{"compound": "2×1-reconstructed (100) face of silicon with each row consisting of identically oriented OH–Si–Si–H dimers", "system": "band of the bend of OH bonded to Si (mixed with the Si-O stretch of OH bonded to Si; motion of the slab's own bonds; one mode per cell) at the reacting site after the step O-H* + O-MoO2Cl* → (O)2MoO2* + HCl (earlier: MoO2Cl2 binds at O-H and loses Cl as HCl), 1.2 nm² surface cell", "method": "DFT-PBEsol", "remark": "the product may have lower forms", "harmonic vibrational wavenumber ν̃ [1/cm]": 860}